{"formula": "NiCu(11-20) slab", "sg": "P-6m2, #187", "case": "7.4 Å film", "xc": "MEAM (force field)", "specific surface energy [J/m^2]": 1.61}
{"formula": "Ru2PtNi2Al5", "sg": "P4/mmm", "case": "(110) surface, 6.4 Å film", "xc": "PBEsol", "specific surface energy [J/m^2]": 1.90}
{"formula": "alpha-cristobalite GeO2", "sg": "P41212", "case": "(001) surface, 18.0 Å film", "xc": "SCAN", "remark": "doubtful: it includes the strain energy of another functional's geometry", "specific surface energy [J/m^2]": 1.71}
{"formula": "CoAgAl2", "sg": "P4/mmm", "case": "(110) surface, 8.1 Å film", "xc": "LDA", "remark": "doubtful: it includes the strain energy of another functional's geometry", "specific surface energy [J/m^2]": 1.84}
{"formula": "LaY(10-10) slab", "sg": "P63/mmc, #194", "case": "9.6 Å film", "xc": "r²SCAN", "remark": "doubtful: it includes the strain energy of another functional's geometry", "specific surface energy [J/m^2]": 0.94}
{"formula": "tetragonal HfO2(100) slab", "case": "5.3 Å film", "xc": "LDA", "remark": "doubtful: it includes the strain energy of another functional's geometry", "specific surface energy [J/m^2]": 2.15}
{"formula": "ZrP2(010) slab", "sg": "Pnma, #62", "case": "7.0 Å film", "xc": "optB88-vdW", "remark": "doubtful: it includes the strain energy of another functional's geometry", "specific surface energy [J/m^2]": 1.60}
{"formula": "ZnIn2", "sg": "I4/mcm", "case": "(101) surface, 10.9 Å film", "xc": "PBE", "specific surface energy [J/m^2]": 0.46}
{"formula": "D019 Fe3Ga", "sg": "P63/mmc", "case": "(0001) surface, 8.2 Å film", "xc": "PBEsol", "specific surface energy [J/m^2]": 2.17}
{"formula": "SnHfS3(010) slab", "sg": "Pnma, #62", "case": "5.5 Å film", "xc": "PBEsol", "specific surface energy [J/m^2]": 0.67}
{"formula": "NbW", "sg": "Cmmm", "case": "(010) surface, 11.4 Å film", "xc": "PET-MAD-S 1.6 (machine-learned potential)", "specific surface energy [J/m^2]": 2.80}
{"formula": "EuCo2Si2(101) slab", "sg": "I4/mmm, #139", "case": "7.3 Å film", "xc": "PBE", "specific surface energy [J/m^2]": 1.73}